Computed values

one additional K atom in an amorphous SiO₂ network carrying one OH group per six Si atoms (q = +1, EF = Eg/2 above the VBM, average of the lowest-energy sites of all cells) was studied in DFT (r2SCAN) (remark: not checked against measurements; the glass is a bond-switching model), where its formation energy with μ_K = E(bulk K) equals -2.73 eV and its E_sol (ref. free K atom) equals -3.57 eV. the reaction C2H5* + O* → C2H4* + OH* on Rh(111) was studied in rev-vdW-DF2 (remark: not checked against measurements), where its reaction energy at infinite separation of the adsorbed species equals -0.08 eV. aqueous [TeO2F3(OH)]²⁻ (octahedral, singlet) was studied in B3LYP-D4/C-PCM with no outer waters, where its max. harmonic vib. freq. equals 3742 cm-1. Within scalar-relativistic LDA, a neutral Na atom interacting with a neutral Sc atom in vacuum (lowest-energy electronic solution found, classical scattering integral over the repulsive part of the pair potential, energy as ECM) (remark: not checked against measurements) is found to have a cross section for momentum transfer at an energy of 100 eV of 2.86 Å², a cross section for momentum transfer at an energy of 300 eV of 1.48 Å², a cross section for momentum transfer at an energy of 1000 eV of 0.686 Å² and a cross section for momentum transfer at an energy of 3000 eV of 0.291 Å².